First-principles data

Within r²SCAN, an H atom (neighbours In at 1.94 Å (which has 5 O), In at 2.23 Å (5 O); nearest O at 2.65 and 2.76 Å) at an O vacancy holding two H (charge +2; as one H on metal and a hydroxyl; the missing O was bonded to 3 In and 1 Ga; nearest metals In at 2.1 Å, In at 2.2 Å, Ga at 2.3 Å, In at 2.4 Å and Ga at 3.4 Å) in InGaZnO4 in the amorphous state (remark: such values missed their lab check, which had only other elements; a learned potential made the glass) is found to have a ²H QCC (C_Q) of 0.025 MHz and a η_Q of 0.51.